Formula & Symmetry & Case & Theory & Density [g/cm³] & Cohesive energy [eV/atom] \\
\hline
Ge2S5 & P-421c & no spin & r2SCAN+rVV10 & 2.88 & 3.64 \\